Simulation summary

Within HSE06, high-temperature V3O5 (external pressure of 7.5 GPa) is found to have a magnetic moment of 0.62 μB per atom.

rhombohedral PdRuF6 (#148) was studied in r2SCAN (remark: doubtful: the run may have ended in a false, metastable or unconverged electronic or spin state), where its magnetic moment equals 0.17 μB per atom.

LaErLi2Si2 (P-3m1) (on the lattice of LaErCu2Si2) was studied in r2SCAN, where its magnetic moment equals 0.50 μB per atom.

Within GAM, NbMn4Co (F-43m) is found to have a magnetic moment of 1.79 μB per atom.